Simulation summary

Measurements on TiS2 (P-3m1) find a = 3.407, c = 5.695 Å (CdI2 type, single crystal, X-ray diffraction) and a density of 3.28 g/cm³. 1T-titanium(IV) sulfide was studied in rev-vdW-DF2, where its lattice parameter along the a axis equals 3.386 Å, its c lattice constant equals 5.652 Å, its D$_{calc}$ equals 3.314 g cm⁻³ and its mean NN distance equals 2.420 Å.